Crystal  Space group  Case  Functional  Result  measured
Al3Mg6Bi2SbTe6  P31m, #157  start: r²SCAN, carriers: holes  G0W0@r²SCAN  mh* (G0W0, lightest direction) 0.14 mₑ; assured DOS mass md* for holes from G₀W₀ 0.54 mₑ; Nv*K* (holes, G_0W_0) 4.0; assured G₀W₀ valence-band complexity factor 4.0  -
InAgSr2AsPH2  Pmna, #53  ion: H, by: vacancy, directions: 1  a learned potential (on structures that it relaxed and DFT didn't)  H vacancy migration barrier along the lowest-energy path (machine-learning potential) 0.69 eV  -
Ga3Al6Sb5As4  Imm2  -  DFT-HSE06  calculated electronic band gap 1.08 eV  -
NbTiBaKO6  R3m, #160  -  DFT-r2SCAN  largest squared coupling factor of the longitudinal thickness mode 51.2 %; e33,max 7.07 C m⁻²; maximum e31,f 15.30 C m⁻²; highest longitudinal piezoelectric g constant 118.2 mV m/N; maximum piezoelectric energy-harvesting FOM (e31,f)²/(ε_0ε_r) 139.3 GPa; hydrostatic piezoelectric coefficient dh 24.7 pC/N  -
Sr2LaO3  P-3m1  -  r²SCAN+rVV10  shear elastic modulus 62 GPa; Young's modulus 157 GPa  -
ordered CdTe0.75S0.25  R3m, #160  carriers: both  DFT-HSE06  effective mass m* of electrons along the axis of smallest mass from the HSE06 hybrid functional 0.12 mₑ; maximum eigenvalue of the electron effective mass tensor at the HSE06 level 0.14 mₑ; assured m*_DOS,e (HSE06) 0.13 mₑ; electron Fermi-surface complexity factor calculated with the HSE06 hybrid functional 0.9; assured Nv*K* for electrons (HSE06) 0.9; smallest HSE06 direct gap between the first and second conduction bands near the band edge 1.41 eV  -
BeB2CN4  I-42m, #121  -  DFT-HSE06  average volume per atom 5.9 Å³ per atom  -
titanium tantalum nitride (Ti4TaN5)  I4/m, #87  spin-orbit: if heavy  Eliashberg theory (on r²SCAN's linear response, with PBEsol's spin-orbit correction)  coherence length ξ of the defect-free superconductor from r2SCAN, with any correction for spin-orbit interaction 30 nm; r2SCAN pairing gap variation over the Fermi surface, with spin-orbit correction if any 34 %; product λ⟨ω²⟩ of EPC constant and mean square phonon frequency in r2SCAN, with any SOC correction 1186 meV²  -
NbW3 intermetallic  Pm-3n, #223  -  r²SCAN, from the Fermi surface  average plasma frequency 4.17 eV  -
ZnHgGeTe4  I-4, #82  temperature: 600, bands: hse06, carriers: electrons, doping: 19  strained cells' stresses (r²SCAN+rVV10)  longitudinal elastic stiffness given to AMSET 58 GPa  -
thallium gallium oxide (TlGaO2)  R32, #155  -  r²SCAN+rVV10  calculated smallest direct gap 2.89 eV  -
Sn2GeTeSe2  Pnma, #62  temperature: 300  Boltzmann equation in PET-MAD, on a structure that the potential relaxed and DFT didn't  Tr(κL)/3 at 300 K (BTE, ML interatomic potential) 1.58 W/m·K; largest principal value of the lattice thermal conductivity tensor at 300 K (machine learning interatomic potential, phonon BTE) 3.27 W/m·K; smallest eigenvalue of κ_lat (ML potential, phonon BTE, T = 300 K) 0.39 W/m·K; anisotropy factor κ_lat(max)/κ_lat(min) at T = 300 K from the BTE with MLIP force constants 8.47; average isotopically pure lattice thermal conductivity at 300 K (BTE, machine-learning potential) 1.61 W/m·K; MLIP-predicted mean relative line width of the phonon modes at 300 K from the Peierls-Boltzmann equation 1.72 %  -
CaLaO3F  Cm, #8  -  DFT-r2SCAN  average volume per atom 14.3 Å³ per atom  -
hawleyite (CdS)  -  -  DFT-r2SCAN  mass per unit volume 4.73 g/cm3; decomposition energy ΔEd (compound minus competing phases) -414 meV atom⁻¹; cohesive energy 2.82 eV/atom  density = 4.82 g/cm³ (cubic); CdS (P63mc): cohesive energy = 131.6 kcal/mol
Pd2AgHg intermetallic  P4/mmm, #123  -  the bands' velocities (r²SCAN, with PBEsol's spin-orbit correction)  plasma energy ħω_p (r2SCAN) 6.00 eV  -
neodymium thorium nitride (Nd3Th4N7)  R3, #146  -  DFT-PBEsol  average volume per atom 16.8 Å³ per atom  -